With r2SCAN+U, we obtain for MnNaCs2F6 in I4/mmm an electron mass m* in the basal (ab) plane of 4.2 m0.
With r2SCAN+rVV10, we obtain for CsKCa2As2 in P4mm a calculated direct gap Eg^dir of 1.97 eV.
Calculations on LiK2BS3 in C2 with r2SCAN yield an electron effective mass me* at 12° from a of 1.9 m0, an electron effective mass along b of 3.6 m0 and a conduction-band effective mass at 12° from the normal to the (001) plane of 7.6 m0.
With r2SCAN, we obtain for Ga5Cu6Sr3 in Immm a real part of the dielectric function at 633 nm of -8.0 and an ε″(633 nm) of 14.
With r2SCAN, we obtain for Al2Pd8Sb in Imm2 a ρλ figure of merit along the worst transport axis of 14.6 ×10⁻¹⁶ Ω m².
With r2SCAN, we obtain for KBS4O12Cl4 in Cc a mh* at 7° from [101] of 7.2 m0.
Calculations on CoBa2O4 in P2_1/c with r2SCAN+U yield an electron effective mass along b of 3.1 m0 and an electron effective mass along [001] of 31 m0.
Calculations on Al2ZrSc in Pmmm with r2SCAN yield an interband contribution to ε2 at 0.5 eV of 53, an interband contribution to ε2 at 0.75 eV of 46, an interband contribution to ε2 at 1 eV of 26, an interband contribution to ε2 at 1.25 eV of 22, an interband contribution to ε2 at 1.5 eV of 20 and an interband contribution to ε2 at 2 eV of 19.
Calculations on Au2CuMg4 in R-3m with r2SCAN yield an interband contribution to ε2 at 0.5 eV of 53, an interband contribution to ε2 at 0.75 eV of 63, an interband contribution to ε2 at 1 eV of 61, an interband contribution to ε2 at 1.25 eV of 37, an interband contribution to ε2 at 1.5 eV of 20 and an interband contribution to ε2 at 2 eV of 12.
Calculations on In2SrO4 in Pnma with r2SCAN yield an In 5s orbital occupancy per atom of 0.6, a DOS-weighted average of E − E_VBM over occupied In 5s states of -4.33 eV, an In 5p orbital occupancy per atom of 0.7, a DOS-weighted average of E − E_VBM over occupied In 5p states of -2.52 eV, an O 2p orbital occupancy per atom of 5.0 and a DOS-weighted average of E − E_VBM over occupied O 2p states of -1.57 eV.
With r2SCAN, we obtain for Ga3Pd12W in P4/mmm an interband contribution to ε2 at 0.5 eV of 52, an interband contribution to ε2 at 0.75 eV of 48, an interband contribution to ε2 at 1 eV of 45, an interband contribution to ε2 at 1.25 eV of 45, an interband contribution to ε2 at 1.5 eV of 43 and an interband contribution to ε2 at 2 eV of 33.
Calculations on GaMn6MgGe5 in Cm with r2SCAN yield a Mn 3d orbital occupancy per atom of 5.8, a manganese 3d band centre (filled states only, Fermi level at zero) of -2.66 eV, a Ga 4s orbital occupancy per atom of 1.3, a gallium 4s band centre (filled states only, Fermi level at zero) of -6.32 eV, a Ga 4p orbital occupancy per atom of 2.5 and a gallium 4p band centre (filled states only, Fermi level at zero) of -3.19 eV.